Crystal & System & Theory & Remark & Result \\
\hline
amorphous Al₂O₃ with 7.2 OH per 100 Å² of surface & reaction C2H5O* + H2 → C2H6O + H* at a full inhibitor layer of iodoethane (bound by EtI + H* → C2H5* + HI; 4.5 per nm²), 1.11 nm² of surface per supercell & r2SCAN+rVV10 & this method missed its lab check on layers' densities and losses; one patch of a glass that a learned potential made; the slab has a lower form & reaction energy with the products still adsorbed, referenced to the separated reactants 1.49 eV; reaction energy from the separated reactants to the separated products 2.14 eV; desorption energy E_des of the gas-phase product 0.65 eV \\
unsupported (111) nanosheet comprising 2 cationic layers of orthorhombic Pca21-Hf₀.₅Zr₀.₅O₂ & clean slab, c as the polar axis, Hf layers alternating with Zr layers & r2SCAN+rVV10 & not checked against measurements; the k-mesh can miss a band edge & bulk-referenced electron affinity (positive polarization face) 2.31 eV; electron affinity (EA) based on the bulk conduction band edge, on the face with negative polarisation charge 3.07 eV \\